[PBEsol on HSE06 geometries] zircon-type hafnium silicate, hydrogen in an interstitial position adjacent to lanthanum incorporated on the hafnium sublattice, charge +1, spin 1/2, about C1 symmetry, nucleus: Si with 4 O at 1.61 to 1.66 Å, 2.83 Å from the atom with the most spin (remark: the defect's images may have set the spin's place; the isotropic part lacks core polarization): A_iso(²⁹Si) = 11.3 MHz, axial component b of the ²⁹Si hyperfine tensor (A∥ = a + 2b) = -0.49 MHz
[HSE06] diamond cubic silicon (Fd-3m), substitutional selenium dopant adjacent to a substitutional gold dopant, charge +2, spin 1/2, about Cs symmetry, nucleus: Si with 4 Si at 2.35 to 2.36 Å, 3.74 Å from the atom with the most spin (remark: the isotropic part lacks core polarization): A_iso(²⁹Si) = -9.94 MHz, axial component b of the ²⁹Si hyperfine tensor (A∥ = a + 2b) = -3.36 MHz
[HSE06] 4H-SiC (P63mc), Cl on C's site next to Ti on Si's site, 4H polytype, charge +1, spin 1, on the quasi-cubic site of C and the quasi-cubic site of Si, about Cs symmetry, nucleus: Si with 4 C at 1.87 to 1.90 Å, 4.8 Å from the atom with the most spin, mean of 2 alike (remark: the ground state is unsure; the isotropic part lacks core polarization): A_iso(²⁹Si) = -14.6 MHz, axial component b of the ²⁹Si hyperfine tensor (A∥ = a + 2b) = -0.77 MHz
[r²SCAN on HSE06 geometries] zinc blende SiGe, palladium incorporated on the silicon sublattice, an ordered alloy, charge +1, spin 1/2, about C3v symmetry, nucleus: Si with 4 Ge at 2.39 to 2.41 Å, 6.19 Å from the atom with the most spin, mean of 3 alike (remark: sensitive to the k-mesh; the isotropic part lacks core polarization): A_iso(²⁹Si) = -23.3 MHz, axial component b of the ²⁹Si hyperfine tensor (A∥ = a + 2b) = -4.40 MHz
[HSE06] alpha-quartz SiO2 (P3221), C on Si's site next to Hf on Si's site, charge +1, spin 1/2, about C1 symmetry, nucleus: Si with 4 O at 1.60 to 1.62 Å, 3.38 Å from the atom with the most spin (remark: the isotropic part lacks core polarization): A_iso(²⁹Si) = 1.33 MHz, axial component b of the ²⁹Si hyperfine tensor (A∥ = a + 2b) = -0.53 MHz
[r²SCAN on HSE06 geometries] β-silicon nitride, rhenium incorporated on the silicon sublattice, charge +1, spin 1, about Cs symmetry, nucleus: Si with 4 N at 1.72 to 1.74 Å, 3.09 Å from the atom with the most spin, mean of 2 alike (remark: the isotropic part lacks core polarization): A_iso(²⁹Si) = -12.1 MHz, axial component b of the ²⁹Si hyperfine tensor (A∥ = a + 2b) = -0.85 MHz